First-principles data

InSc₃Cu₃Ba₃O₁₂ (No. 23) | r2SCAN+U | average Bader volume of Ba: 23.4 Å^3 | average Bader volume of Cu: 10.7 Å^3 | average Bader volume of Sc: 8.2 Å^3 | average Bader volume of In: 11.1 Å^3 | average Bader volume of O: 13.7 Å^3
VNa₃Se₄ (No. 215) | r2SCAN+rVV10 | average Bader volume of Na: 11.1 Å^3 | average Bader volume of V: 10.9 Å^3 | average Bader volume of Se: 47.1 Å^3
Ca₂SrBN₃ (No. 123) | r²SCAN | average Bader volume of Sr: 16.7 Å^3 | average Bader volume of Ca: 14.0 Å^3 | average Bader volume of B: 3.9 Å^3 | average Bader volume of N: 20.7 Å^3
CuTl₂GeCl₅ (No. 36) | r2SCAN+rVV10 | average Bader volume of Tl: 28.9 Å^3 | average Bader volume of Cu: 16.5 Å^3 | average Bader volume of Ge: 17.7 Å^3 | average Bader volume of Cl: 27.9 Å^3
MnCa₂BaSe₄ (No. 63) | r2SCAN+rVV10 | average Bader volume of Ba: 27.8 Å^3 | average Bader volume of Ca: 13.9 Å^3 | average Bader volume of Mn: 14.0 Å^3 | average Bader volume of Se: 37.4 Å^3
PuP2H8Cl6 (Fm-3m) | r2SCAN+rVV10 | average Bader volume of Pu: 17.7 Å^3 | average Bader volume of P: 9.9 Å^3 | average Bader volume of H: 8.5 Å^3 | average Bader volume of Cl: 32.4 Å^3
Cs3Pu2HfTe6 (C2/m) | r2SCAN+rVV10 | average Bader volume of Cs: 40.0 Å^3 | average Bader volume of Pu: 24.4 Å^3 | average Bader volume of Hf: 15.8 Å^3 | average Bader volume of Te: 47.1 Å^3
RbH₂PO₃Se (No. 8) | r²SCAN | average Bader volume of Rb: 26.9 Å^3 | average Bader volume of H: 1.3 Å^3 | average Bader volume of P: 6.3 Å^3 | average Bader volume of O: 17.5 Å^3 | average Bader volume of Se: 39.8 Å^3